Simulation summary

MnMg<sub>3</sub>Se<sub>4</sub> (space group P-42m, No. 111) was studied in GGA-PBEsol, where its elastic constant C44 equals 20.75 GPa, its highest zone-centre vibration of the computed cell equals 323.3 cm⁻¹, its largest spin moment on one atom equals 4.241 μB, its Poisson's ratio (Hill average) equals 0.368, its longitudinal speed of sound in a polycrystal equals 4.365 km/s and its transverse speed of sound in a polycrystal equals 1.997 km/s.

Within DFT-LDA, Cu<sub>2</sub>GaAlSe<sub>2</sub>S<sub>2</sub> (space group P1, No. 1) is found to have a mean electron mass of 0.13 m_e.